Computed values

Within r2SCAN, an O atom (bonded to 2 Ga and 2 Zn at 1.84 to 2.26 Å) in non-crystalline InGaZnO4 formed by cooling at 270 kelvin per picosecond (non-defective cell, melt-quench realization 8) (remark: such values missed their lab check; a learned potential made the glass) is found to have a NQCC C_Q for ¹⁷O of -3.29 MHz and an EFG asymmetry parameter η of 0.84.